A surface Hf atom (bonded to 6 O, and to F of the adsorbate; 1.1 Å below the adsorbate-free surface's top heavy atom) beside intact adsorbed hexafluoroacetylacetone (enol) on bare monoclinic HfO2(-111) (coverage 0.76 per nm²) was studied in r²SCAN on r²SCAN+rVV10 geometries (remark: at best metastable, as a reacted form is lower), where its Bader charge on Hf in the ground state equals 2.64 e and its final-state partial charge on Hf from Bader analysis, including the charge of the core hole equals 2.77 e. N on O's site next to interstitial H in HfSiO4 in I41/amd (charge 0, atom: Hf with 7 O at 2.09 to 2.31 Å, 1 N at 2.17 Å and 1 H at 2.40 Å, 2.2 Å from the defect) was studied in r2SCAN, where its ground-state Bader charge of Hf equals 2.70 e and its Bader charge difference Δq of Hf (defective minus pristine crystal) equals -0.04 e. Within r²SCAN on r²SCAN+rVV10 geometries, a Hf atom (in C3H11HfO3Si; bonded to 3 O, and to 2 O of the surface) of the adsorbed product of the step Hf-O-H* + SiMe3(NMe2) → Hf-O-SiMe3* + HNMe2 (earlier: HfCl4 binds at O-H and loses Cl as HCl, then H2O replaces the grafted group's Cl with OH, releasing HCl (three times)) on α-cristobalite SiO2(101) with 4.9 single silanols per nm² (coverage 0.61 per nm²) (remark: the product may have lower forms) is found to have a Bader charge on Hf in the ground state of 2.62 e, a final-state partial charge on Hf from Bader analysis, including the charge of the core hole of 2.79 e and a Bader electrons gained by the adsorbate upon core-hole creation (overestimates the charge transfer) of 0.29. Within r2SCAN, the Pt_Hf defect in monoclinic HfO4Zr in Pc (0 charge state, polar o-phase, Hf and Zr ordered on alternate (001) planes) is found to have a QTAIM charge of a single Hf atom 3.4 Å away from the defect centre of 2.65 e, a QTAIM charge of a single Hf atom 3.6 Å away from the defect centre of 2.65 e, a QTAIM charge of a single Zr atom 3.6 Å away from the defect centre of 2.67 e, a QTAIM charge of a single O atom 3.7 Å away from the defect centre of -1.32 e and a QTAIM charge of a single Hf atom 3.8 Å away from the defect centre of 2.65 e. Within r2SCAN, the Hf_Cu defect in cubic Cu in Fm-3m is found to have a QTAIM atomic charge q(Hf) of 1.57 e, an atomic magnetic moment of hafnium of 0.0 Bohr magnetons, a defect relaxation volume of 10.8 Å^3 and a minimum Hf-Cu distance of 2.62 Å. A Hf atom (in Cl3Hf; bonded to 3 Cl, and to 3 Rh of the surface) of the adsorbed product of the step HfCl4 → HfCl3* + Cl* on bare Rh(111) (coverage 1.01 per nm²) was studied in r²SCAN on r²SCAN+rVV10 geometries (remark: the product may have lower forms), where its Bader charge on Hf in the ground state equals 2.05 e, its final-state partial charge on Hf from Bader analysis, including the charge of the core hole equals 1.81 e and its Bader electrons gained by the adsorbate upon core-hole creation (overestimates the charge transfer) equals 1.07. Within r²SCAN on r²SCAN+rVV10 geometries, a Hf atom (in Cl3Hf; bonded to 3 Cl, and to 2 F and O of the surface) of reacted HfCl4 (split into Cl3Hf (on F, O and Zn) and Cl (on Zn)) on fluorinated wurtzite ZnO(10-10), with 11.9 F per nm² (adsorbate coverage of 0.75 per nm²) (remark: the surface is metastable, as it has a lower form; other products may be lower; less sure, as electrons probably drifted into a level that the hole pulls down) is found to have a final-state partial charge on Hf from Bader analysis, including the charge of the core hole of 2.65 e and a Bader electrons gained by the adsorbate upon core-hole creation (overestimates the charge transfer) of 0.45. Within r²SCAN on r²SCAN+rVV10 geometries, a Hf atom (bonded to 4 N, and to 3 N of the surface) of intact adsorbed Hf(NMe2)4 on bare β-Si3N4(0001) (coverage 0.67 per nm²) (remark: the surface is metastable, as it has a lower form; partly dissociated, with a bond stretched by over 18%; less sure, as electrons probably drifted into a level that the hole pulls down) is found to have a final-state partial charge on Hf from Bader analysis, including the charge of the core hole of 2.40 e and a Bader electrons gained by the adsorbate upon core-hole creation (overestimates the charge transfer) of 0.50. A Hf atom (bonded to 3 N and 5 C, and to Si of the surface) of intact adsorbed HfCp(NMe2)3 on bare Si(100), with buckled dimers (p(2×2)) (coverage 0.85 per nm²) was studied in r²SCAN on r²SCAN+rVV10 geometries (remark: partly dissociated, with a bond stretched by over 18%), where its Bader charge on Hf in the ground state equals 2.15 e. A Hf atom (bonded to 4 Cl, and to 2 O of the surface) of intact adsorbed HfCl4 on hydroxylated monoclinic ZrO2(-111), with 4.5 bridging OH per nm² (coverage 0.75 per nm²) was studied in r²SCAN on r²SCAN+rVV10 geometries (remark: a bond of the surface opens), where its Bader charge on Hf in the ground state equals 2.50 e, its final-state partial charge on Hf from Bader analysis, including the charge of the core hole equals 2.54 e and its Bader electrons gained by the adsorbate upon core-hole creation (overestimates the charge transfer) equals 0.35. A Hf atom (bonded to 6 O at 1.95 to 2.34 Å; 3.6 Å into the amorphous HfO2 from the electrode's outer plane) in a stack of TiN(001)/a-HfO2/a-SiO2/TiN(001) with 1.7 nm⁻² of excess O was studied in r2SCAN (remark: one small model of the interface), where its Bader charge on Hf in the ground state equals 2.69 e.